First-principles data

[a learned potential, quasi-harmonic to first order, on a structure that the potential relaxed and DFT didn't] cubic NaLa3O4 [#221]: MLIP-predicted c-axis CTE at 300 K = 9.1 ×10⁻⁶ K⁻¹
[PET-OMat, quasi-harmonic to first order, on a structure that the potential relaxed and DFT didn't] orthorhombic LuMgNi2B8 [#38]: MLIP-predicted c-axis CTE at 300 K = 6.3 ×10⁻⁶ K⁻¹
[a learned potential, quasi-harmonic to first order, on a structure that the potential relaxed and DFT didn't] cubic Li4MgRh6Sb6 [#229]: MLIP-predicted c-axis CTE at 300 K = 11.3 ×10⁻⁶ K⁻¹
[a learned potential, quasi-harmonic to first order, on a structure that the potential relaxed and DFT didn't] cubic Ir4Zn3Ge [#229]: MLIP-predicted c-axis CTE at 300 K = 9.5 ×10⁻⁶ K⁻¹